Calculated properties

## Na2HgO2, (110)-oriented film, thickness ≈ 7 Å
DFT-PBE results
calculated smallest direct gap: 1.985 eV

## Na3AgLi4S4 (No. 215)
DFT-PBE results
density: 2.373 g/cm³
mean distance to the nearest neighbour: 2.655 Å
lattice constant a: 6.153 Å
mean distance from Na to its 4 nearest neighbours: 2.673 Å
mean distance from Ag to its 4 nearest neighbours: 2.637 Å

## MgZn3Ge4O12 (No. 5)
HSE06@PBE results
calculated band gap: 4.2 eV

## Pb3SnTeS3 (No. 123)
DFT-PBE results
remark: doubtful: the cell and its end members may not have kept one structure
energy of mixing from Pb3SnS4 and Pb3SnTe4 in the P4/mmm structure: 35.61 meV/atom

## Ta2NbC3 (No. 164), Ti incorporated on the Nb sublattice, 1 in every 4 substituted
DFT-r2SCAN results
substitution energy: -1.0 eV

## rocksalt PbTe(001) slab, 12.9-Å-thick slab
DFT-PBEsol results
electron affinity: 3.6 eV
expt.: PbTe (Fm-3m): electron affinity = 4.6 eV

## HfGeSi4N8 (No. 6)
DFT-PBE results
remark: doubtful: it includes the strain energy of another functional's geometry
formation energy: -1.0 eV per atom

## YScGa2O6 (No. 146)
DFT-PBEsol results
bulk modulus: 180 GPa

## hexagonal CdS(11-20) slab, 12.4-Å-thick slab
DFT-PBE results
calculated band gap: 1.7 eV
expt.: bulk CdS (hexagonal, P63mc): band gap = 2.42 eV

## Sn2Pt2S7Se (No. 8), 2D sheet, layer count 2
r²SCAN+D3(BJ) results
mean distance to the nearest neighbour: 2.452 Å
height between the outermost atoms: 8.865 Å
mean spacing of the layers: 5.825 Å

## ScIn2AlO6 (No. 146), Ge incorporated on the In sublattice (site 1 of 2), doped with 12.5% germanium
DFT-PBEsol results
net spin moment of the cell: 0.926 μB
largest spin moment on one atom: 0.148 μB

## L21 MnAu2Al(110) slab, 4.5-Å-thick slab
DFT-PBE results
work function: 4.5 eV

## FeNiTlTeS (No. 20)
DFT-PBEsol results
remark: not the ground state
mean distance from Te to its 4 nearest neighbours: 2.527 Å

## Mo2As2O (No. 166)
DFT-PBEsol results
lattice constant a: 4.228 Å
lattice constant c: 18.94 Å
density: 6.077 g/cm³
mean distance to the nearest neighbour: 2.108 Å
shortest distance between two atoms: 1.886 Å

## MnCl3 (No. 153), 2D sheet, layer count 2
r²SCAN+rVV10 results
remark: not the ground state
cleavage energy: 0.2 J/m²

## hexagonal Laves phase ScOs2
DFT-r2SCAN results
formation energy: -0.4 eV per atom